DFT results

crystal	space group	method	remark	result
Ti2V10CrMo3	Pmmm	PET-OMat-S (machine-learned potential)	-	G_Hill 18.87 GPa; modulus of elasticity (Hill average) 54.64 GPa; maximum zone-centre phonon frequency ω_max of the modelled cell 276.3 cm⁻¹; ΔH_mix relative to TiV5Mo2 (I4/mmm) and TiV5Cr2 (I4/mmm) 3.840 meV atom⁻¹; Voigt-Reuss-Hill Poisson ratio ν_VRH 0.448; vL (polycrystal) 5.343 km s⁻¹
VRu2Zn	Immm	PET-OMAD-S (machine-learned potential)	-	G_Hill 93.38 GPa; modulus of elasticity (Hill average) 247.4 GPa; elastic stiffness c11 329.9 GPa; elastic stiffness c12 187.6 GPa; elastic stiffness c44 111.6 GPa; Voigt-Reuss-Hill Poisson ratio ν_VRH 0.325
BaPdGeSi2	I4mm	MACE-MPA-0 (machine-learned potential)	-	G_Hill 38.18 GPa; modulus of elasticity (Hill average) 98.50 GPa; elastic stiffness c11 131.1 GPa; elastic stiffness c12 50.58 GPa; elastic stiffness c13 53.87 GPa; elastic stiffness c33 124.7 GPa
TaCo6Al5	Cmmm	r²SCAN	doubtful	G_Hill 111.2 GPa; modulus of elasticity (Hill average) 279.1 GPa; Voigt-Reuss-Hill Poisson ratio ν_VRH 0.255; vL (polycrystal) 6.601 km s⁻¹; isotropic aggregate VS 3.783 km s⁻¹; Debye characteristic temperature from elastic data 547.6 K
ScIn3Ga4O12	C2/m	GGA-PBEsol	-	G_Hill 77.20 GPa; modulus of elasticity (Hill average) 203.8 GPa; maximum zone-centre phonon frequency ω_max of the modelled cell 655.2 cm⁻¹; ΔH_mix relative to InGaO3 (P63/mmc) and ScGaO3 (P63/mmc) 8.915 meV atom⁻¹; Voigt-Reuss-Hill Poisson ratio ν_VRH 0.320; vL (polycrystal) 6.822 km s⁻¹
Ga2AlInP3As	Cm	r²SCAN	-	G_Hill 46.55 GPa; modulus of elasticity (Hill average) 116.8 GPa; ΔH_mix relative to Ga2Al2P3As (Cmm2) and Ga2In2P3As (Cmm2) 5.967 meV atom⁻¹; Voigt-Reuss-Hill Poisson ratio ν_VRH 0.255; estimated Vickers hardness (empirical correlation) 7.029 GPa; vL (polycrystal) 5.802 km s⁻¹
CdIn2SnAsP3	Cm	r²SCAN	-	G_Hill 31.74 GPa; modulus of elasticity (Hill average) 81.75 GPa; ΔH_mix relative to CdIn2SnAs4 (I-42m) and CdIn2SnP4 (I-42m) 2.766 meV atom⁻¹; Voigt-Reuss-Hill Poisson ratio ν_VRH 0.288; vL (polycrystal) 4.632 km s⁻¹; isotropic aggregate VS 2.529 km s⁻¹
FrRbK2Cl4	P2/m	GGA-PBEsol	-	G_Hill 8.23 GPa; modulus of elasticity (Hill average) 21.20 GPa; Voigt-Reuss-Hill Poisson ratio ν_VRH 0.287; vL (polycrystal) 2.957 km s⁻¹; isotropic aggregate VS 1.616 km s⁻¹; Debye characteristic temperature from elastic data 164.4 K
Nb3Ir4Zn	P4/mmm	PET-OMat-S (machine-learned potential)	-	G_Hill 84.23 GPa; modulus of elasticity (Hill average) 224.7 GPa; elastic stiffness c11 341.0 GPa; elastic stiffness c12 137.9 GPa; elastic stiffness c13 186.9 GPa; elastic stiffness c33 329.0 GPa
RbSc2F7	Cmmm	r²SCAN	-	G_Hill 42.94 GPa; modulus of elasticity (Hill average) 110.2 GPa; Voigt-Reuss-Hill Poisson ratio ν_VRH 0.283; vL (polycrystal) 6.310 km s⁻¹; isotropic aggregate VS 3.473 km s⁻¹; Debye characteristic temperature from elastic data 473.9 K
Ba5Mg4Ga	P4/mmm	PET-OMAD-S (machine-learned potential)	-	G_Hill 10.09 GPa; modulus of elasticity (Hill average) 25.54 GPa; elastic stiffness c11 25.05 GPa; elastic stiffness c12 13.70 GPa; elastic stiffness c13 15.59 GPa; elastic stiffness c33 24.04 GPa
Gd2Bi2S3O3	Cm	MACE-MPA-0 (machine-learned potential)	-	G_Hill 14.96 GPa; modulus of elasticity (Hill average) 39.87 GPa; maximum zone-centre phonon frequency ω_max of the modelled cell 515.2 cm⁻¹; Voigt-Reuss-Hill Poisson ratio ν_VRH 0.333; vL (polycrystal) 3.099 km s⁻¹; isotropic aggregate VS 1.552 km s⁻¹
Co12HfTiSi8	P-6m2	PET-OMat-S (machine-learned potential)	-	G_Hill 107.4 GPa; modulus of elasticity (Hill average) 274.5 GPa; elastic stiffness c11 329.6 GPa; elastic stiffness c12 138.1 GPa; elastic stiffness c13 146.8 GPa; elastic stiffness c33 336.1 GPa
BPSe4	I-4	PET-OMat-S (machine-learned potential)	-	G_Hill 23.93 GPa; modulus of elasticity (Hill average) 54.79 GPa; elastic stiffness c11 53.49 GPa; elastic stiffness c12 1.92 GPa; elastic stiffness c13 16.38 GPa; elastic stiffness c33 58.69 GPa
Nb8Cu3NiAl12	R-3m	PET-OMat-S (machine-learned potential)	-	G_Hill 102.8 GPa; modulus of elasticity (Hill average) 248.8 GPa; elastic stiffness c11 276.3 GPa; elastic stiffness c12 61.65 GPa; elastic stiffness c13 79.23 GPa; elastic stiffness c33 294.6 GPa
Hg3ZnS4	Cm	Stillinger-Weber (force field)	-	G_Hill 21.78 GPa; modulus of elasticity (Hill average) 59.10 GPa; Voigt-Reuss-Hill Poisson ratio ν_VRH 0.357; vL (polycrystal) 3.749 km s⁻¹; isotropic aggregate VS 1.768 km s⁻¹; Debye characteristic temperature from elastic data 206.2 K
tetragonal silicon disulfide	-	vdW-DF3-opt2	-	G_Hill 21.05 GPa; modulus of elasticity (Hill average) 51.57 GPa; elastic stiffness c11 59.47 GPa; elastic stiffness c12 -0.72 GPa; elastic stiffness c13 32.41 GPa; elastic stiffness c33 55.14 GPa
LiBi3O4At2	Amm2	PET-MAD-S 1.6+D3(BJ) (machine-learned potential)	-	G_Hill 31.54 GPa; modulus of elasticity (Hill average) 77.85 GPa; Voigt-Reuss-Hill Poisson ratio ν_VRH 0.234; vL (polycrystal) 3.236 km s⁻¹; isotropic aggregate VS 1.906 km s⁻¹; Debye characteristic temperature from elastic data 226.6 K
Ge3Si3C8	R3m	PET-OMAD-S (machine-learned potential)	-	G_Hill 163.1 GPa; modulus of elasticity (Hill average) 385.9 GPa; elastic stiffness c11 433.3 GPa; elastic stiffness c12 110.2 GPa; elastic stiffness c13 55.08 GPa; elastic stiffness c33 520.1 GPa
NbVAu	Cmmm	PET-OMat-S (machine-learned potential)	-	G_Hill 46.31 GPa; modulus of elasticity (Hill average) 127.4 GPa; maximum zone-centre phonon frequency ω_max of the modelled cell 246.6 cm⁻¹; ΔH_mix relative to Nb2Au (Fmmm) and V2Au (Fmmm) 17.84 meV atom⁻¹; Voigt-Reuss-Hill Poisson ratio ν_VRH 0.376; vL (polycrystal) 4.501 km s⁻¹
LaCoNiGa5	Imm2	PET-OMat-S (machine-learned potential)	-	G_Hill 41.62 GPa; modulus of elasticity (Hill average) 107.5 GPa; maximum zone-centre phonon frequency ω_max of the modelled cell 317.7 cm⁻¹; ΔH_mix relative to LaCo2Ga5 (Immm) and LaNi2Ga5 (Immm) -3.477 meV atom⁻¹; Voigt-Reuss-Hill Poisson ratio ν_VRH 0.292; vL (polycrystal) 4.413 km s⁻¹
Rb2ReBr6	Fm-3m	r²SCAN	not the ground state	G_Hill 7.63 GPa; modulus of elasticity (Hill average) 19.36 GPa; elastic stiffness c11 21.25 GPa; elastic stiffness c12 10.26 GPa; elastic stiffness c44 9.51 GPa; largest local magnetic moment (spin contribution) 2.299 μB
In2Ga4PSb5	P3m1	GGA-PBEsol	-	G_Hill 24.85 GPa; modulus of elasticity (Hill average) 63.77 GPa; elastic stiffness c11 80.99 GPa; elastic stiffness c12 34.70 GPa; elastic stiffness c13 25.78 GPa
Cd3Zn2Se2Te3	R3m	Stillinger-Weber (force field)	-	G_Hill 23.90 GPa; modulus of elasticity (Hill average) 61.93 GPa; elastic stiffness c11 83.49 GPa; elastic stiffness c12 34.06 GPa; elastic stiffness c13 32.57 GPa; elastic stiffness c33 89.85 GPa
Sc2BiSbO8	Immm	MACE-MPA-0 (machine-learned potential)	-	G_Hill 78.83 GPa; modulus of elasticity (Hill average) 203.4 GPa; maximum zone-centre phonon frequency ω_max of the modelled cell 673.1 cm⁻¹; ΔH_mix relative to ScBiO4 (Cmmm) and ScSbO4 (Cmmm) -3.713 meV atom⁻¹; Voigt-Reuss-Hill Poisson ratio ν_VRH 0.290; vL (polycrystal) 6.713 km s⁻¹
CrPtNi3	C2/m	MACE-MPA-0 (machine-learned potential)	-	G_Hill 92.80 GPa; modulus of elasticity (Hill average) 241.9 GPa; Voigt-Reuss-Hill Poisson ratio ν_VRH 0.303; vL (polycrystal) 5.313 km s⁻¹; isotropic aggregate VS 2.823 km s⁻¹; Debye characteristic temperature from elastic data 409.4 K
Mg4Au3Cu	R-3m	MACE-MPA-0 (machine-learned potential)	-	G_Hill 27.82 GPa; modulus of elasticity (Hill average) 73.98 GPa; elastic stiffness c11 125.6 GPa; elastic stiffness c12 53.23 GPa; elastic stiffness c13 40.29 GPa; elastic stiffness c33 131.8 GPa
Nb3Mo2CrC2N4	Cm	PET-OMat-S (machine-learned potential)	-	G_Hill 161.5 GPa; modulus of elasticity (Hill average) 405.4 GPa; maximum zone-centre phonon frequency ω_max of the modelled cell 671.1 cm⁻¹; ΔH_mix relative to Nb3Mo2CrN6 (C2/m) and Nb3Mo2CrC6 (C2/m) -11.49 meV atom⁻¹; Voigt-Reuss-Hill Poisson ratio ν_VRH 0.255; vL (polycrystal) 7.917 km s⁻¹
Ti8Ta	I4/mmm	EAM (force field)	-	G_Hill 30.75 GPa; modulus of elasticity (Hill average) 83.81 GPa; elastic stiffness c11 167.8 GPa; elastic stiffness c12 45.63 GPa; elastic stiffness c13 93.43 GPa; elastic stiffness c33 115.5 GPa
Cd4ZnSe2S2Te	C2	SevenNet-0 (machine-learned potential)	-	G_Hill 13.82 GPa; modulus of elasticity (Hill average) 37.70 GPa; maximum zone-centre phonon frequency ω_max of the modelled cell 250.3 cm⁻¹; ΔH_mix relative to Cd4ZnS4Te (Imm2) and Cd4ZnSe4Te (Imm2) 1.993 meV atom⁻¹; Voigt-Reuss-Hill Poisson ratio ν_VRH 0.364; vL (polycrystal) 3.557 km s⁻¹
BaSrPdAg	F-43m	PET-OMAD-S (machine-learned potential)	-	G_Hill 14.71 GPa; modulus of elasticity (Hill average) 38.72 GPa; elastic stiffness c11 57.53 GPa; elastic stiffness c12 23.89 GPa; elastic stiffness c44 13.45 GPa; Voigt-Reuss-Hill Poisson ratio ν_VRH 0.316
Hf3Ti3VN7	R3m	PET-OMat-S (machine-learned potential)	-	G_Hill 146.3 GPa; modulus of elasticity (Hill average) 368.5 GPa; elastic stiffness c11 437.9 GPa; elastic stiffness c12 155.1 GPa; elastic stiffness c13 172.7 GPa; elastic stiffness c33 420.0 GPa